Compound, Symmetry, Functional, Remark, Heat of formation [eV atom⁻¹]
VSnS4, C2/m, DFT-LDA, doubtful: it includes the strain energy of another functional's geometry, -0.7
ordered Ge0.25Sn0.75O2, P3, PBE+D3, doubtful: it includes the strain energy of another functional's geometry, -1.2
La2Zn6Sn2Ge, Amm2, LAK, doubtful: it includes the strain energy of another functional's geometry, -0.4
Fe2InSb, P2_1, DFT (PBE), doubtful: it includes the strain energy of another functional's geometry, 0.3